DFT results

gaseous MgF⁺, singlet, cation of: magnesium monofluoride / ωB97X-D3(BJ) / charge on the Mg atom from Hirshfeld population analysis (HPA): 1.37 e / charge on the F atom from Hirshfeld population analysis (HPA): -0.37 e
gaseous MgCl(OH)⁻, doublet, anion of: chloro(hydroxo)magnesium / ωB97X-D3(BJ) / charge on the Mg atom from Hirshfeld population analysis (HPA): 0.00 e / charge on the Cl atom from Hirshfeld population analysis (HPA): -0.51 e / total Hirshfeld charge on the hydroxido ligand: -0.49 e / Hirshfeld spin population ρ_spin(Mg): 0.88 / Hirshfeld spin population ρ_spin(Cl): 0.05 / integrated spin density on the OH ligand (Hirshfeld partitioning): 0.07
gaseous Mg(OH)(OtBu)⁻, doublet, anion of: (tert-butoxo)(hydroxo)magnesium / ωB97X-D3(BJ) / charge on the Mg atom from Hirshfeld population analysis (HPA): 0.04 e / total Hirshfeld charge on the hydroxido ligand: -0.47 e / Hirshfeld charge on the tert-butoxide ligand: -0.57 e / Hirshfeld spin population ρ_spin(Mg): 0.90 / integrated spin density on the OH ligand (Hirshfeld partitioning): 0.06 / OtBu Hirshfeld spin population: 0.04
gaseous Mg(OH)(OMe), name: hydroxo(methoxo)magnesium / ωB97X-D3(BJ) / charge on the Mg atom from Hirshfeld population analysis (HPA): 0.80 e / total Hirshfeld charge on the hydroxido ligand: -0.39 e / Hirshfeld fragment charge of CH3O: -0.41 e